Q: What does SevenNet-l3i5 (machine-learned potential) give for intermetallic FeCoPd [Pmm2] (remark: doubtful: it relaxed to a cell whose proportions differ from the given one's by over 8%)?
A: The lowest optical phonon frequency at Γ (imaginary shown as negative) is 31.62 1/cm.

Task: estimate the PET-MAD-S 1.6 (machine-learned potential) result for WSe3 [Pm-3m].
Answer: G_VRH 22.73 GPa, Young's modulus E in the Hill approximation 62.25 GPa, elastic stiffness constant C11 176.4 GPa, elastic stiffness constant C12 31.25 GPa, elastic stiffness constant C44 7.61 GPa and Poisson's ratio (Hill) 0.370

Q: What does r2SCAN meta-GGA give for hafnium tungsten oxide (HfWO5) [Pmn21] (-1.5% uniaxial strain along [001], other dimensions held)?
A: The computed min. direct gap is 1.160 eV.

Task: estimate the MACE-MPA-0 (machine-learned potential) result for indium gallium telluride (In3GaTe4) [I422].
Answer: lowest optical phonon frequency at Γ (imaginary shown as negative) -30.52 1/cm

Q: What does DFT (PBEsol) give for gallium aluminum arsenide (Ga3AlAs4) [Cm] (-0.5% biaxial strain in the (001) plane)?
A: The ΔE vs. the undeformed cell is 0.469 meV/atom and the ⟨σ_∥⟩ (tension positive) is -0.667 GPa.

Q: What does DFT (PBE) give for In3Al2As2Sb3 [R3m]?
A: The unit cell dimension a is 4.444 Å, the c-axis length is 54.54 Å, the ρ is 4.880 g cm⁻³, the ⟨d_NN⟩ is 2.666 Å, the smallest first-neighbour distance of aluminum is 2.481 Å and the maximum first-shell Al–neighbour separation r_max is 2.710 Å.

Task: estimate the r²SCAN+SOC result for a nanosheet of lead selenite (PbSeO3).
Answer: CBM depth below vacuum 2.27 eV

Task: estimate the DFT-LDA result for In2Ga3As3P2 [R3m].
Answer: ρ 5.198 g cm⁻³, ⟨d_NN⟩ 2.433 Å, unit cell dimension a 4.030 Å, c-axis length 49.43 Å and average P-site bond length (4 nearest neighbors) 2.477 Å

Task: estimate the PET-OMAD-S (machine-learned potential) result for Nb2CN [Cmmm] (Cmmm order).
Answer: ΔE vs. Amm2 order 0.905 meV/atom

Task: estimate the DFT (PBE) result for In2AlNAs2 [Imm2].
Answer: mean atomic volume 21.9 Å3/atom

Q: What does DFT (PBEsol) give for gallium scandium aluminum nitride (Ga3ScAl2N6) [P31m]?
A: The unit cell dimension a is 5.583 Å, the c-axis length is 5.105 Å, the ρ is 4.725 g cm⁻³ and the ⟨d_NN⟩ is 1.928 Å.

In experiments on Si0.5Ge0.5 (alloy, amorphous), the optical gap is 1.43 eV (film, hydrogenated a-Si,Ge:H, about 50 at.% Ge, magnetron sputtered, Tauc plot).
Task: estimate the GW (G0W0@PBE) result for SiGe [I-4m2] (+3% uniaxial strain along [110], other dimensions held).
Answer: computed band-gap energy 0.80 eV

Task: estimate the PBE+D3(BJ) result for indium gallium aluminum nitride (In3GaAl2N6) [Cm] (+2% biaxial strain in the (100) plane).
Answer: computed band-gap energy 0.77 eV

Q: What does DFT-LDA give for 1T-tantalum diselenide (-1% biaxial strain in the (0001) plane)?
A: The D(E) averaged from about 0.2 eV below to about 0.2 eV above E_F is 0.472 states/eV per atom and the average v_F is 6.017 10⁵ m/s.

Experiment gives Pd2Si (P-62m) a density of 9.6 g/cm³.
Task: estimate the DFT (PBE) result for palladium silicide (Pd2Si) [I4/mmm].
Answer: ρ 8.504 g cm⁻³, ⟨d_NN⟩ 2.483 Å, unit cell dimension a 3.984 Å, c-axis length 5.929 Å and average Pd-site bond length (10 nearest neighbors) 2.713 Å

Task: estimate the DFT (PBE) result for indium gallium aluminum arsenide (InGaAl3As5) [R3m] (+1.5% biaxial strain in the (0001) plane) (remark: doubtful: the gap is so narrow that the bands may be inverted).
Answer: conduction-band effective mass 0.04 m_e

Q: What does DFT (PBE) give for BaZrAu4Al4 [P4mm] (at 4 GPa)?
A: The dilatation ΔV/V is -4.179 %.

Task: estimate the DFT (PBE) result for titanium vanadium phosphide (TiVP2) [Imm2] (+1.6% biaxial strain in the (010) plane).
Answer: D(E) averaged from about 0.2 eV below to about 0.2 eV above E_F 0.878 states/eV per atom, average v_F 1.839 10⁵ m/s, spin polarisation near the Fermi level -21.46 %, largest on-site spin moment 0.213 μB, ΔE vs. the undeformed cell 4.264 meV/atom and ⟨σ_∥⟩ (tension positive) 3.367 GPa

Q: What does r2SCAN meta-GGA give for IrNi3GeSi3 [Pm]?
A: The ΔE_f is -0.48 eV per atom.

Q: What does DFT (PBEsol) give for In4Al2N5P [Cm] (+2.4% biaxial strain in the (001) plane)?
A: The mean atomic volume is 15.5 Å3/atom.

Q: What does DFT (PBE) give for a sheet of Bi4SeTe5?
A: The unit cell dimension a is 4.378 Å, the cell length b is 7.586 Å, the ⟨d_NN⟩ is 3.053 Å, the vertical distance between the top and bottom atoms is 7.641 Å, the smallest first-neighbour distance of selenium is 2.872 Å and the maximum first-shell Se–neighbour separation r_max is 2.915 Å.

Q: What does SevenNet-l3i5 (machine-learned potential) give for intermetallic Fe2PtPdNi8 [Pm]?
A: The lowest optical phonon frequency at Γ (imaginary shown as negative) is 74.81 1/cm.

Q: What does DFT (PBE) give for SrPbCrNbO6 [F-43m] (-2.25% biaxial strain in the (001) plane, other dimensions held)?
A: The net magnetization is 0.30 Bohr magnetons per atom.

Q: What does r2SCAN meta-GGA give for potassium copper selenide (KCu4Se3) [P4/mmm] (+1.2% uniaxial strain along [100])?
A: The mean atomic volume is 19.5 Å3/atom.